At the r2SCAN meta-GGA level, a selenium atom occupying a tellurium lattice site (SeTe) in rhombohedral Cu3TeS3F in R3m (1-in-4 replacement) shows a substitution energy E_sub of 0.3 eV. According to r2SCAN meta-GGA, a vanadium atom occupying a silicon lattice site in zircon (ZrSiO4) (1-in-8 replacement) has a substitution energy E_sub of 2.3 eV. At the vdW-DF-cx level, a lead atom occupying a bismuth lattice site (PbBi) in cubic Ba4ScBi3O12 in Im-3m (1-in-6 replacement) (remark: doubtful: it includes the strain energy of another functional's geometry) shows a substitution energy E_sub of 0.4 eV. According to HSE06 hybrid DFT, a sulfur atom occupying a selenium lattice site (SSe) in monoclinic Ga3AlSeTe5 in Cm (1-in-5 replacement) (remark: doubtful: it includes the strain energy of another functional's geometry) has a substitution energy E_sub of 0.0 eV. According to HSE06 hybrid DFT, an aluminum atom occupying a platinum lattice site (AlPt) in rhombohedral Ca2Pt3Sn in R-3m (1-in-12 replacement) has a substitution energy E_sub of 0.7 eV. At the r2SCAN meta-GGA level, a niobium atom occupying a silicon lattice site (NbSi) (site 2 of 4) in triclinic silicon dioxide in P1 (1-in-16 replacement) (remark: doubtful: it includes the strain energy of another functional's geometry) shows a substitution energy E_sub of 2.5 eV. At the r2SCAN+rVV10 level, an aluminum atom occupying a nickel lattice site (AlNi) in tetragonal MgNi2P2 in I4/mmm (1-in-10 replacement) shows a substitution energy E_sub of 1.4 eV. At the PET-OMat-S (machine-learned potential) level, an aluminum atom occupying a silicon lattice site (AlSi) in orthorhombic MgPtSi in Pnma (1-in-16 replacement) shows a substitution energy E_sub of -0.3 eV. At the optPBE-vdW level, Sc substituting for Sr (6-fold site) in Sr3V2O8 in R-3m (1 in 12) (remark: doubtful: it includes the strain energy of another functional's geometry) shows a substitution energy E_sub of 1.8 eV. At the N12 level, Ru substituting for Rh in RhPdCuIn in F-43m (1 in 8) (remark: doubtful) shows a substitution energy E_sub of 1.4 eV. According to r2SCAN meta-GGA, a germanium atom occupying an oxygen lattice site (GeO) in pyrite-type iridium dioxide (1-in-32 replacement) (remark: doubtful) has a substitution energy E_sub of 3.9 eV. At the DFT (PBEsol) level, a tungsten atom occupying a rhenium lattice site (WRe) in orthorhombic K4Re2OCl10 in Fmmm (1-in-4 replacement) (remark: not the ground state) shows a substitution energy E_sub of -1.1 eV. At the HSE06 hybrid DFT level, an indium atom occupying a hafnium lattice site (InHf) (4-fold site) in tetragonal Hf3Ge2 in P4/mbm (1-in-18 replacement) shows a substitution energy E_sub of 1.5 eV. At the r2SCAN meta-GGA level, a gallium atom occupying a germanium lattice site (GaGe) (site 1 of 2) in monoclinic Ag4CdGe2S7 in Cc (1-in-4 replacement) shows a substitution energy E_sub of -0.2 eV. According to SevenNet-0 (machine-learned potential), a chlorine atom occupying an oxygen lattice site (ClO) (1-fold site) in trigonal SrCaS2O8 in P-3m1 (1-in-24 replacement) has a substitution energy E_sub of 2.2 eV. At the r2SCAN meta-GGA level, a sulfur atom occupying a nitrogen lattice site (SN) (site 1 of 3) in orthorhombic Hf2Zr4CN5 in Pmmm (1-in-20 replacement) shows a substitution energy E_sub of 2.4 eV.